Computed values

an isolated neutral Ta–Hg atom pair (lowest electronic state found, spin-unrestricted) was studied in scalar-relativistic LDA (remark: unlike r2SCAN's), where its net number of unpaired spins (0.8 Å apart) equals 3, its net number of unpaired spins (2.2 Å apart) equals 3, its net number of unpaired spins (2.4 Å apart) equals 3 and its net number of unpaired spins (2.6 Å apart) equals 3.